Calculated properties

amorphous SiO2 with 4.1 OH/nm², HfCl4 adsorbed on a full inhibitor layer of butyltrihydroxysilane (bound by Si(nBu)(OH)3 + H* → SiC4H11O2* + H2O; 2.8 per nm²), less one molecule per cell,, 1.45 nm² cell, gas at 10 Pa / transition-state theory on optB88-vdW//r2SCAN+rVV10 (remark: not checked against measurements; one patch of a glass that a learned potential made; the slab has a lower form; with estimated vibrations) / log10 of the equilibrium fractional coverage by the intact molecule, ignoring reactions (250 °C): 0.0